{"formula": "PdBi2 on ZnO(0001)", "xc": "r²SCAN with HSE06 band edges", "remark": "this method failed its lab check", "n-type SBH [eV]": -0.52, "p-type SBH [eV]": 3.02}
{"formula": "hexagonal Tc(0001)/InSe(0001) (P-6m2) contact", "xc": "r²SCAN+rVV10 with HSE06 band edges", "remark": "this method failed a lab check: a barrier's change between two metals on one substrate", "n-type SBH [eV]": -0.08, "p-type SBH [eV]": 1.18}